compound & symmetry & case & functional & remark & result \\
\hline
VC & Fm-3m & cleavage on the (110) plane, cut between atomic planes 1.47 Å apart, with V and C outermost on both sides & r2SCAN & r2SCAN probably overstates the clean faces' magnetism & rigid-body separation energy E$_{sep}$ at a crack opening of 1.05 Å 4.454 J m-2; rigid-body separation energy E$_{sep}$ at a crack opening of 1.4 Å 5.521 J m-2; rigid-body separation energy E$_{sep}$ at a crack opening of 1.9 Å 6.425 J m-2; rigid-body separation energy E$_{sep}$ at a crack opening of 2.6 Å 7.039 J m-2; rigid-body separation energy E$_{sep}$ at a crack opening of 3.6 Å 7.357 J m-2; unrelaxed cleavage energy at full separation 7.461 J m-2 \\
Y (yttrium) & P6$_{3}$/mmc & mode I cleavage on (10$\bar{1}$0), split where the atomic layer spacing is 2.13 Å & r2SCAN & a lower, probably false magnetic state was set aside & rigid-body separation energy E$_{sep}$ at a crack opening of 1.4 Å 1.002 J m-2; rigid-body separation energy E$_{sep}$ at a crack opening of 1.9 Å 1.384 J m-2; rigid-body separation energy E$_{sep}$ at a crack opening of 2.6 Å 1.754 J m-2; rigid-body separation energy E$_{sep}$ at a crack opening of 3.6 Å 2.014 J m-2; unrelaxed cleavage energy at full separation 2.151 J m-2 \\
Pd2Al3 & P-3m1 & cleavage on the (01-12) plane, D513 structure, cut between atomic planes 1.93 Å apart, with Pd and Al outermost on both sides & r2SCAN & the indices depend on the axes' setting, which may be turned 180° about c from the usual one & rigid-body separation energy E$_{sep}$ at a crack opening of 0.15 Å 0.095 J m-2; rigid-body separation energy E$_{sep}$ at a crack opening of 0.3 Å 0.326 J m-2; rigid-body separation energy E$_{sep}$ at a crack opening of 0.45 Å 0.630 J m-2; rigid-body separation energy E$_{sep}$ at a crack opening of 0.6 Å 0.962 J m-2; rigid-body separation energy E$_{sep}$ at a crack opening of 0.8 Å 1.400 J m-2; rigid-body separation energy E$_{sep}$ at a crack opening of 1.05 Å 1.890 J m-2 \\
Rh & Fm-3m & cleavage on the (211) plane, cut between atomic planes 0.78 Å apart & r2SCAN & r2SCAN probably overstates the clean faces' magnetism & rigid-body separation energy E$_{sep}$ at a crack opening of 0.15 Å 0.166 J m-2; rigid-body separation energy E$_{sep}$ at a crack opening of 0.3 Å 0.551 J m-2; rigid-body separation energy E$_{sep}$ at a crack opening of 0.45 Å 1.028 J m-2; rigid-body separation energy E$_{sep}$ at a crack opening of 0.51 Å 1.228 J m-2; rigid-body separation energy E$_{sep}$ at a crack opening of 0.6 Å 1.526 J m-2; rigid-body separation energy E$_{sep}$ at a crack opening of 0.8 Å 2.158 J m-2 \\
Ir (iridium) & Fm$\bar{3}$m & cleavage along a (111) plane doped with Si at Ir sites, Si areal density 3.91 nm⁻², i.e. 1 per 4 in-plane primitive cells, uncharged cell, interlayer spacing 2.22 Å at the cut & r2SCAN & - & unrelaxed cleavage energy at full separation 4.796 J m-2 \\
C (carbon) & Fd$\bar{3}$m & mode I cleavage on (310), faces terminated by complementary parts of a single atomic layer & r2SCAN & this cut was chosen for its relaxed work, and a flat one may break fewer bonds & rigid-body separation energy E$_{sep}$ at a crack opening of 1.05 Å 14.192 J m-2; rigid-body separation energy E$_{sep}$ at a crack opening of 1.4 Å 16.229 J m-2; rigid-body separation energy E$_{sep}$ at a crack opening of 1.9 Å 16.390 J m-2; rigid-body separation energy E$_{sep}$ at a crack opening of 2.6 Å 16.387 J m-2; rigid-body separation energy E$_{sep}$ at a crack opening of 3.6 Å 16.447 J m-2; unrelaxed cleavage energy at full separation 16.999 J m-2 \\
TaN (tantalum nitride) & P$\bar{6}$m2 & cleavage along a (10$\bar{1}$0) plane decorated with C interstitials, WC-type structure, 2.95 C per nm² or 1 per 4 primitive surface cells, neutral cell, cleaved between planes 1.70 Å apart, N-terminated on one side and Ta-terminated on the other & r2SCAN & r2SCAN probably overstates the clean faces' magnetism & rigid-body separation energy E$_{sep}$ at a crack opening of 0.25 Å 0.813 J m-2; rigid-body separation energy E$_{sep}$ at a crack opening of 0.41 Å 1.718 J m-2; rigid-body separation energy E$_{sep}$ at a crack opening of 0.45 Å 1.952 J m-2; rigid-body separation energy E$_{sep}$ at a crack opening of 0.65 Å 3.062 J m-2; rigid-body separation energy E$_{sep}$ at a crack opening of 0.9 Å 4.127 J m-2; rigid-body separation energy E$_{sep}$ at a crack opening of 1.4 Å 4.915 J m-2 \\
Ru (ruthenium) & P6$_{3}$/mmc & cleavage along a (0001) plane doped with In at Ru sites, In areal density 3.95 nm⁻², i.e. 1 per 4 in-plane primitive cells, uncharged cell, interlayer spacing 2.13 Å at the cut & r2SCAN & r2SCAN probably overstates the clean faces' magnetism & rigid-body separation energy E$_{sep}$ at a crack opening of 0.25 Å 0.399 J m-2; rigid-body separation energy E$_{sep}$ at a crack opening of 0.45 Å 0.995 J m-2; rigid-body separation energy E$_{sep}$ at a crack opening of 0.54 Å 1.284 J m-2; rigid-body separation energy E$_{sep}$ at a crack opening of 0.65 Å 1.637 J m-2; rigid-body separation energy E$_{sep}$ at a crack opening of 0.9 Å 2.382 J m-2; rigid-body separation energy E$_{sep}$ at a crack opening of 1.4 Å 3.489 J m-2 \\
CoSi$_{2}$ (cobalt disilicide) & Fm$\bar{3}$m & cleavage along a (111) plane doped with Ni at Co sites, C1 fluorite type, Ni density 2.05 nm⁻² (1/4 planar primitive cells), cell kept neutral, split between atomic planes 1.53 Å apart, Si as the outermost layer on each side & r2SCAN & - & unrelaxed cleavage energy at full separation 3.411 J m-2 \\
IrO2 & P42/mnm & cleavage on the (101) plane, rutile-type structure, cut between atomic planes 0.99 Å apart, with O outermost on both sides & r2SCAN & - & rigid-body separation energy E$_{sep}$ at a crack opening of 1.05 Å 3.603 J m-2; rigid-body separation energy E$_{sep}$ at a crack opening of 1.4 Å 4.110 J m-2; rigid-body separation energy E$_{sep}$ at a crack opening of 1.9 Å 4.432 J m-2; rigid-body separation energy E$_{sep}$ at a crack opening of 2.6 Å 4.589 J m-2; rigid-body separation energy E$_{sep}$ at a crack opening of 3.6 Å 4.643 J m-2; unrelaxed cleavage energy at full separation 4.652 J m-2 \\
AlN (aluminum nitride) & P6$_{3}$mc & cleavage along a (10$\bar{1}$0) plane doped with Ca at Al sites, hexagonal wurtzite, calcium sheet concentration 1.62 atoms per nm² or 1 for every 4 primitive 2D cells, uncharged cell, split between atomic planes spaced 1.79 Å, each surface exposing both Al and N & r2SCAN & - & unrelaxed cleavage energy at full separation 5.404 J m-2 \\
Co & P63/mmc & cleavage through a sheet of interstitial F in the (0001) plane, 4.78 F per nm² or 1 per 4 primitive cells of the plane, neutral cell, cut between atomic planes 1.98 Å apart & PBEsol & - & rigid-body separation energy E$_{sep}$ at a crack opening of 0.25 Å 0.172 J m-2; rigid-body separation energy E$_{sep}$ at a crack opening of 0.45 Å 0.423 J m-2; rigid-body separation energy E$_{sep}$ at a crack opening of 0.51 Å 0.504 J m-2; rigid-body separation energy E$_{sep}$ at a crack opening of 0.65 Å 0.688 J m-2; rigid-body separation energy E$_{sep}$ at a crack opening of 0.9 Å 0.991 J m-2; rigid-body separation energy E$_{sep}$ at a crack opening of 1.4 Å 1.434 J m-2 \\
AuSn & P63/mmc & cleavage on the (0001) plane, NiAs-type structure, cut between atomic planes 1.40 Å apart, with Sn outermost on one side and Au on the other & r2SCAN & - & rigid-body separation energy E$_{sep}$ at a crack opening of 0.15 Å 0.050 J m-2; rigid-body separation energy E$_{sep}$ at a crack opening of 0.3 Å 0.173 J m-2; rigid-body separation energy E$_{sep}$ at a crack opening of 0.45 Å 0.331 J m-2; rigid-body separation energy E$_{sep}$ at a crack opening of 0.6 Å 0.505 J m-2; rigid-body separation energy E$_{sep}$ at a crack opening of 0.8 Å 0.748 J m-2; rigid-body separation energy E$_{sep}$ at a crack opening of 1.05 Å 1.005 J m-2 \\
Sc (scandium) & P6$_{3}$/mmc & mode I cleavage on (10$\bar{1}$0), split where the atomic layer spacing is 1.92 Å & r2SCAN & a lower, probably false magnetic state was set aside & rigid-body separation energy E$_{sep}$ at a crack opening of 0.15 Å 0.037 J m-2; rigid-body separation energy E$_{sep}$ at a crack opening of 0.3 Å 0.131 J m-2; rigid-body separation energy E$_{sep}$ at a crack opening of 0.45 Å 0.260 J m-2; rigid-body separation energy E$_{sep}$ at a crack opening of 0.6 Å 0.413 J m-2; rigid-body separation energy E$_{sep}$ at a crack opening of 0.8 Å 0.641 J m-2; rigid-body separation energy E$_{sep}$ at a crack opening of 0.98 Å 0.857 J m-2 \\
MoSi$_{2}$ (molybdenum disilicide) & I4/mmm & cleavage along a (001) plane doped with Sc at Mo sites, C11b structure with 2.44 Sc atoms per nm² (equivalently 1 per 4 2D primitive cells), neutral cell, separation between planes 1.33 Å apart, both cleavage faces terminated by Si & r2SCAN & - & rigid-body separation energy E$_{sep}$ at a crack opening of 2.2 Å 4.224 J m-2; unrelaxed cleavage energy at full separation 4.584 J m-2 \\
GaAs & F-43m & cleavage on the (111) plane, cut between atomic planes 2.46 Å apart, with Ga outermost on one side and As on the other & r2SCAN & - & rigid-body separation energy E$_{sep}$ at a crack opening of 0.15 Å 0.078 J m-2; rigid-body separation energy E$_{sep}$ at a crack opening of 0.3 Å 0.257 J m-2; rigid-body separation energy E$_{sep}$ at a crack opening of 0.45 Å 0.488 J m-2; rigid-body separation energy E$_{sep}$ at a crack opening of 0.6 Å 0.741 J m-2; rigid-body separation energy E$_{sep}$ at a crack opening of 0.8 Å 1.076 J m-2; rigid-body separation energy E$_{sep}$ at a crack opening of 1.05 Å 1.463 J m-2 \\
TiN & Fm-3m & cleavage through a sheet of Mn on Ti sites in the (100) plane, 2.79 Mn per nm² or 1 per 4 primitive cells of the plane, neutral cell, cut between atomic planes 2.12 Å apart, with Ti and N outermost on both sides & r2SCAN & - & rigid-body separation energy E$_{sep}$ at a crack opening of 0.25 Å 0.436 J m-2; rigid-body separation energy E$_{sep}$ at a crack opening of 0.38 Å 0.808 J m-2; rigid-body separation energy E$_{sep}$ at a crack opening of 0.45 Å 1.013 J m-2; rigid-body separation energy E$_{sep}$ at a crack opening of 0.65 Å 1.561 J m-2; rigid-body separation energy E$_{sep}$ at a crack opening of 0.9 Å 2.114 J m-2; rigid-body separation energy E$_{sep}$ at a crack opening of 1.4 Å 2.750 J m-2 \\